{"formula": "WMoRuIr", "sg": "Pmmm", "case": "neutral vacant Ir site, relative to the pure elements, supercell of 32 atoms", "xc": "MACE-MPA-0 (machine-learned potential)", "defect formation energy [eV]": 3.76}
{"formula": "TaW4Mo3", "sg": "Pmmm", "case": "neutral vacant W site (next to 4 Mo and 4 Ta), relative to the pure elements, supercell of 32 atoms", "xc": "LAK", "remark": "doubtful: it includes the strain energy of another functional's geometry", "defect formation energy [eV]": 3.07}
{"formula": "Li3TaO4", "sg": "P2/c", "case": "neutral Li vacancy (site 6 of 6), 48-atom cell, from the pure elements", "xc": "LDA", "remark": "doubtful: it includes the strain energy of another functional's geometry", "defect formation energy [eV]": 5.40}
{"formula": "HfTiGe2O8", "sg": "Imm2", "case": "neutral H interstitial, 24-atom cell, from the pure elements", "xc": "AM05", "remark": "doubtful: it includes the strain energy of another functional's geometry", "defect formation energy [eV]": 0.36}